{"compound": "3C-silicon carbide", "space_group": "F-43m", "system": "copper replacing silicon (Cu(Si)), 3C polytype, charge -2, spin 1/2, about C1 symmetry, nucleus: C with 3 Si at 1.81 to 1.84 Å and 1 Cu at 2.01 Å, 2.01 Å from the atom with the most spin", "method": "r2SCAN on HSE06 geometries", "net spin within the atom's Voronoi cell [electrons]": 0.165}